First-principles data

r2SCAN+rVV10 predicts that Co2O(PO4) (space group C2/c) has a lead of parallel spins over the best other order of -139 meV per magnetic atom.

DFT-r2SCAN gives BaMnON (space group P4/nmm) a lead of parallel spins over the best other order of -102 meV per magnetic atom.

DFT-r2SCAN gives TaVMn (space group Imma) a lead of parallel spins over the best other order of -14 meV per magnetic atom.

DFT-r2SCAN predicts that TlCuO3 (space group R3c) has a lead of parallel spins over the best other order of -140 meV per magnetic atom.

r2SCAN+U gives MnRhO3 (space group R3) a lead of parallel spins over the best other order of 22 meV per magnetic atom.

r2SCAN+U+rVV10 gives MnHPO4·H2O (space group Ama2) a lead of parallel spins over the best other order of -10.5 meV per magnetic atom.

r2SCAN+U gives PbMnSi2O6 (space group C2) a lead of parallel spins over the best other order of -20 meV per magnetic atom.

DFT-r2SCAN gives Li2VBeH6 (space group P-1) a lead of parallel spins over the best other order of -396 meV per magnetic atom.

r2SCAN+U gives LiCr2O4 (space group Pmc2_1) a lead of parallel spins over the best other order of 26 meV per magnetic atom.

DFT-r2SCAN predicts that Li2ReO4 (space group Cmce) has a lead of parallel spins over the best other order of -60 meV per magnetic atom.

r2SCAN+U predicts that Mn2O3 (manganese(III) oxide) (space group C2/c) has a lead of parallel spins over the best other order of 4 meV per magnetic atom.

DFT-r2SCAN predicts that Ca5Mn3Tc8O24 (space group R3) has a lead of parallel spins over the best other order of -206 meV per magnetic atom.

DFT-r2SCAN predicts that Tl5Fe3O7 (space group P1) has a lead of parallel spins over the best other order of -201 meV per magnetic atom.

r2SCAN+U predicts that Li3FeF6 (lithium hexafluoroferrate) (space group P-31c) has a lead of parallel spins over the best other order of -1 meV per magnetic atom.

DFT-r2SCAN predicts that CsFeNbSe4 (space group I-4) has a lead of parallel spins over the best other order of -7 meV per magnetic atom.

r2SCAN+U gives FeVO3F (space group Cc) a lead of parallel spins over the best other order of -103 meV per magnetic atom.

r2SCAN+rVV10 predicts that AgF2 (silver(II) fluoride) (space group Cmce) has a lead of parallel spins over the best other order of -61 meV per magnetic atom.

DFT-r2SCAN predicts that NaMn2HO2 (space group Cmc2_1) has a lead of parallel spins over the best other order of -197 meV per magnetic atom.

DFT-r2SCAN gives Mn2OSe (space group P-4m2) a lead of parallel spins over the best other order of -315 meV per magnetic atom.

DFT-r2SCAN gives Ce2W9O27 (space group Pmmm) (remark: the magnetic order is undecided) a lead of parallel spins over the best other order of -1 meV per magnetic atom.

r2SCAN+U gives CsKV2F6 (space group P63/mmc) a lead of parallel spins over the best other order of -72.1 meV per magnetic atom.

r2SCAN+U+rVV10 gives HfMoI2Br5 (space group Pc) a lead of parallel spins over the best other order of -118 meV per magnetic atom.

DFT-r2SCAN predicts that GdTe2 (space group Pbcm) has a lead of parallel spins over the best other order of -1.1 meV per magnetic atom.

DFT-r2SCAN gives ZnFe2TcO6 (space group R3) a lead of parallel spins over the best other order of -237 meV per magnetic atom.

DFT-r2SCAN gives RbFe(OH)F3 (space group Pnma) a lead of parallel spins over the best other order of -150 meV per magnetic atom.

DFT-r2SCAN gives LiCuO2 (space group R-3m) a lead of parallel spins over the best other order of -12 meV per magnetic atom.

r2SCAN+rVV10 predicts that NiFeOF3 (space group C2/m) has a lead of parallel spins over the best other order of -105 meV per magnetic atom.

DFT-r2SCAN predicts that UPdAs (space group C2/m) has a lead of parallel spins over the best other order of 34 meV per magnetic atom.

DFT-r2SCAN predicts that Mn3Fe2Se6 (space group P-3m1) has a lead of parallel spins over the best other order of -223 meV per magnetic atom.

r2SCAN+U+rVV10 predicts that LiMnO2 (lithium manganese(III) oxide) (space group Cm) has a lead of parallel spins over the best other order of -58.9 meV per magnetic atom.

DFT-r2SCAN gives Zn2Ni3Co2Se7 (space group C2) a lead of parallel spins over the best other order of -139 meV per magnetic atom.

r2SCAN+U+rVV10 gives V3O5(OH) (space group Cm) a lead of parallel spins over the best other order of 4 meV per magnetic atom.